DFT results

An O atom (bonded to 1 In, 1 Ga and 1 Zn; 3.43 Å from the defect) at an O vacancy holding one H (charge +1; as H on metal; the missing O was bonded to 1 In, 1 Ga and 2 Zn; nearest metals Ga at 1.9 Å, Zn at 2.0 Å, In at 2.1 Å, Zn at 2.6 Å and Ga at 3.5 Å) in amorphous InGaZnO4 (cooled at 270 K/ps) was studied in DFT-r2SCAN (remark: such values missed their lab check; a learned potential made the glass), where its quadrupole coupling C_Q of ¹⁷O equals 5.60 MHz and its field-gradient asymmetry η equals 0.30.